Computed values

crystal	system	theory	remark	product bond length r(B–O) for the newly formed bond [angstrom]	product bond length r(Cl–Si) for the newly formed bond [angstrom]
bare α-quartz SiO2(0001), closed by siloxane bridges	reaction BCl3 → BCl2* + Cl* (dissociative adsorption), 1.44 nm² cell	r2SCAN+rVV10	may be largely strain	1.35	2.04